DFT results

polar orthorhombic (Pca21) Hf0.5Zr0.5O2 with Ho on 12.5% of the cation sites and compensating vacancies on 3.12% of the O sites (stress-free, one quasi-random Hf14Zr14Ho4O62 cell) was studied in LDA (remark: not checked against measurements), where its tr(ε<sub>∞</sub>)/3 equals 5.16.
germanium and titanium co-doped tetragonal-phase ZrO<sub>2</sub> (P42/nmc), at 6.25% and 6.25% of cation sites, respectively (no applied stress, one SQS realization with cell contents Zr<sub>28</sub>Ge<sub>2</sub>Ti<sub>2</sub>O<sub>64</sub>) was studied in LDA (remark: not checked against measurements), where its tr(ε<sub>∞</sub>)/3 equals 5.63.